Task: estimate the rev-vdW-DF2 result for the band of the twist of SiH2 bonded to two Si (mixed with the motion of the slab's own bonds; one mode per cell) at the reacting site before the step SiH2* → Si* + H2(g) (bridging the two atoms of one dimer (Si and Si)) on otherwise pristine 2×1-reconstructed silicon (001) surface (computational cell 2.4 nm² in area).
Answer: harmonic frequency 534 1/cm

Task: estimate the r2SCAN+rVV10 result for the band of the symmetric C-H stretch of CH3 bonded to N (2 modes per cell) at the reacting site after the step O-H* + O-Hf(NEtMe)3* → (O)2Hf(NEtMe)2* + HNEtMe (earlier: Hf(NEtMe)4 binds at O-H and loses NEtMe as HNEtMe) on a-SiO2 (4.1 OH/nm²) (computational cell 1.5 nm² in area) (remark: such values missed their lab check in r2SCAN+rVV10; one small patch, and a learned potential made the glass; the product may have lower forms).
Answer: intensity-weighted harmonic frequency ΣI_iω_i/ΣI_i 2961 1/cm, ν_anh (Morse estimate) 2827 1/cm and ω_harm (D in place of H) 2124 1/cm